DFT results

r²SCAN predicts that InAl3NSb3 (Pmm2) has a formation energy of -0.12 eV per atom. HSE06 predicts that YRu2GeC (No. 63) has a volume of 15.4 Å³ per atom. PET-MAD-S 1.6 (machine-learned potential) predicts that Sc3VC2P2 (No. 164) has a formation energy of -0.92 eV per atom. TM gives PbCdSe2 (P3m1) a hole mass (harmonic mean over directions) of 0.988 m_e.